Calculated properties

At the rev-vdW-DF2 level, the reaction Ru(acac)2(CO)2* → Ru(acac)2(CO)* + CO* on Ru(0001) precovered with 12.6 Si per nm² (1.59 nm² cell, acac: acetylacetonate) (remark: this method missed its lab check on clean surfaces' barriers; the surface itself rearranges; an adsorbed state may be short-lived; the layer has a lower arrangement that the search missed; the search may have missed a lower arrangement of the layer; DFT didn't follow the whole path) shows a forward barrier Ea,fwd, referenced to the adsorbed reactant of 1.03 eV.

According to RPBE//rev-vdW-DF2, the reaction SiH2Cl2* → SiH2Cl* + Cl* on Si-terminated NbSi2(10-12) precovered with 7.8 CH3 per nm² (1.53 nm² of surface per periodic cell) (remark: the surface itself rearranges; it may split as it lands; the layer rearranges into a higher form than its reference, and a lower one may exist; may include a further rebuilding of the surface; the reactant is unbound in this method, so this means little) has a forward barrier Ea,fwd, referenced to the adsorbed reactant of 1.99 eV.

At the r2SCAN+rVV10//rev-vdW-DF2 level, the reaction Rh(EtCp)(cod)* → Rh(cyclo[C(CHCH3)CHCHCHCH])(cod)* + H* on Rh(211) precovered with 7.9 NH per nm² (1.78 nm² cell, cod: 1,5-cyclooctadiene) (remark: the same calculation in rev-vdW-DF2 missed its lab check on clean surfaces' barriers; the slab's lower magnetic state isn't used) shows a forward barrier Ea,fwd, referenced to the adsorbed reactant of 0.78 eV.

At the rev-vdW-DF2 level, CH3CH* → CH3* + CH* on Al-terminated Ni2Al3(10-11) (remark: this method missed its lab check) shows a forward barrier Ea,fwd, referenced to the adsorbed reactant of 1.52 eV.

At the rev-vdW-DF2 level, the reaction Ir(CH2CCH2)(CO)3* → Ir(CO)3* + CH2CCH2* on Ir(111) precovered with 6.2 CH3C per nm² (1.61 nm² cell) (remark: this method missed its lab check on clean surfaces' barriers; an adsorbed state may be short-lived) shows a forward barrier Ea,fwd, referenced to the adsorbed reactant of 0.32 eV.

According to RPBE//rev-vdW-DF2, the splitting of surface-bound Si2H6 into adsorbed SiH3SiH2 and one hydrogen adatom on the silicon-terminated (112) face of tetragonal MoSi2 precovered with 6.5 bromine atoms per square nanometer (1.24 nm² of surface per periodic cell) (remark: the surface itself rearranges; the layer has a lower arrangement that the search missed; the reactant is unbound in this method, so this means little) has a forward barrier Ea,fwd, referenced to the adsorbed reactant of 1.79 eV.

According to r2SCAN+rVV10//rev-vdW-DF2, the reaction Pt(CH3)3(Cp)* → Pt(CH2)(CH3)2(Cp)* + H* on Si-terminated PtSi(011) (axes b < a < c) precovered with 3.8 N(CH3)2 per nm² (1.58 nm² cell) (remark: the same calculation in rev-vdW-DF2 missed its lab check on clean surfaces' barriers) has a forward barrier Ea,fwd, referenced to the adsorbed reactant of 1.48 eV and an ETS − E(gas-phase reactant) of 0.88 eV.

According to r2SCAN+rVV10//rev-vdW-DF2, the reaction Si2Cl6* → SiCl2SiCl3* + Cl* on Si-terminated NiSi2(111) precovered with 5.2 CH2CHCH2 per nm² (1.15 nm² of surface per periodic cell) (remark: the same calculation in rev-vdW-DF2 missed its lab check on clean surfaces' barriers; the surface itself rearranges; the layer has a lower arrangement that the search missed; the search may have missed a lower arrangement of the layer; the barrier may be too low, as DFT didn't follow the whole path) has a forward barrier Ea,fwd, referenced to the adsorbed reactant of 2.43 eV.

According to rev-vdW-DF2, the reaction Zr(CH3O)(MeCp)(CH3)* → Zr(CH3O)(CH3)* + (MeCp)* on Al-terminated D023-ZrAl3(110) (remark: this method missed its lab check; the barrier may be too low, as DFT didn't follow the whole path; a much lower path may exist) has a forward barrier Ea,fwd, referenced to the adsorbed reactant of 1.47 eV.

According to rev-vdW-DF2, the reaction SiOC(CH3)(CHC(CH3)(O))* → acac* + Si* on Pt(111) (acac: acetylacetonate) (remark: this method missed its lab check) has a forward barrier Ea,fwd, referenced to the adsorbed reactant of 0.93 eV.

According to RPBE//rev-vdW-DF2, the reaction Hf(HN(CH3)2)(N(CH3)2)3(NH2)* → Hf(N(CH3)2)3(NH2)* + HN(CH3)2* on Hf/N-terminated HfN(100) has a forward barrier Ea,fwd, referenced to the adsorbed reactant of 0.31 eV.

At the r2SCAN+rVV10//rev-vdW-DF2 level, the reaction Ni(dmap)2* → Ni(dmap)* + dmap* on Al/Ni-terminated NiAl(110) precovered with 7.3 CH3 per nm² (1.64 nm² cell, dmap: 1-dimethylamino-2-propoxide) (remark: the same calculation in rev-vdW-DF2 missed its lab check on clean surfaces' barriers; only an estimate, as no saddle converged; DFT didn't follow the whole path) shows a forward barrier Ea,fwd, referenced to the adsorbed reactant of 1.75 eV and an ETS − E(gas-phase reactant) of 0.91 eV.